Calculated properties

We ran PET-MAD-S 1.6 (machine-learned potential) on V2PdAuS4 (P-3m1) and found that its stiffness matrix element C44 is 23.87 GPa, its polycrystalline Poisson's ratio ν (Hill average) is 0.310, its speed of sound (longitudinal, polycrystalline) is 5.201 km s⁻¹, its transverse acoustic velocity vT in polycrystalline form is 2.728 km s⁻¹ and its θD from the mean sound velocity is 357.3 K.
We ran SevenNet-0 (machine-learned potential) on Ba1 Cr1 F6 (No. 148) and found that its stiffness matrix element C44 is 18.19 GPa, its polycrystalline Poisson's ratio ν (Hill average) is 0.164, its speed of sound (longitudinal, polycrystalline) is 2.822 km s⁻¹, its transverse acoustic velocity vT in polycrystalline form is 1.790 km s⁻¹ and its θD from the mean sound velocity is 216.2 K.
We ran PET-OMAD-S (machine-learned potential) on ordered ZnSe0.6Te0.4 (No. 160) and found that its stiffness matrix element C44 is 20.89 GPa, its polycrystalline Poisson's ratio ν (Hill average) is 0.310, its speed of sound (longitudinal, polycrystalline) is 3.997 km s⁻¹, its transverse acoustic velocity vT in polycrystalline form is 2.096 km s⁻¹ and its θD from the mean sound velocity is 240.0 K.
We ran SevenNet-0 (machine-learned potential) on Eu1 Rh1 Si1 (No. 129) and found that its stiffness matrix element C44 is 25.98 GPa, its polycrystalline Poisson's ratio ν (Hill average) is 0.325, its speed of sound (longitudinal, polycrystalline) is 3.812 km s⁻¹, its transverse acoustic velocity vT in polycrystalline form is 1.941 km s⁻¹ and its θD from the mean sound velocity is 234.7 K.
When Cl6 K1 Re1 (No. 148) is calculated with PET-OMat-S (machine-learned potential) (remark: doubtful: it relaxed to a cell whose proportions differ from the given one's by over 8%), the stiffness matrix element C44 is 4.21 GPa, the polycrystalline Poisson's ratio ν (Hill average) is 0.348, the speed of sound (longitudinal, polycrystalline) is 1.758 km s⁻¹, the transverse acoustic velocity vT in polycrystalline form is 0.848 km s⁻¹ and the θD from the mean sound velocity is 91.46 K.
When Sb4GaNAs4 (I-4) is calculated with PET-OMAD-S (machine-learned potential), the stiffness matrix element C44 is 9.64 GPa, the polycrystalline Poisson's ratio ν (Hill average) is 0.384, the speed of sound (longitudinal, polycrystalline) is 3.119 km s⁻¹, the transverse acoustic velocity vT in polycrystalline form is 1.355 km s⁻¹ and the θD from the mean sound velocity is 158.7 K.
When CdPb3Se3Te (R3m) is calculated with PET-MAD-S 1.6 (machine-learned potential), the stiffness matrix element C44 is 11.24 GPa, the polycrystalline Poisson's ratio ν (Hill average) is 0.340, the speed of sound (longitudinal, polycrystalline) is 2.215 km s⁻¹, the transverse acoustic velocity vT in polycrystalline form is 1.091 km s⁻¹ and the θD from the mean sound velocity is 113.9 K.
We ran PET-OMAD-S (machine-learned potential) on Cs2 Mg2 O7 Si2 (No. 162) and found that its stiffness matrix element C44 is 51.71 GPa, its polycrystalline Poisson's ratio ν (Hill average) is 0.270, its speed of sound (longitudinal, polycrystalline) is 6.212 km s⁻¹, its transverse acoustic velocity vT in polycrystalline form is 3.487 km s⁻¹ and its θD from the mean sound velocity is 494.6 K.